Crystal; Space group; Case; Functional; F offset from the closest perfect-lattice Ni site [Å]
Ni2Al3; P-3m1; F at a vacancy of Ni near Ni on Al's site, replacing one 1a Al atom; r²SCAN; 1.13